Computed values

La2Ti2O7 in Cmc2_1, #36 by r²SCAN0 => calculated lowest direct bandgap 5.744 eV; vs observed: La2Ti2O7 (monoclinic perovskite, P21): band gap = 3.8 eV
SrBaZr2O6 in Amm2 by HSE => calculated lowest direct bandgap 5.106 eV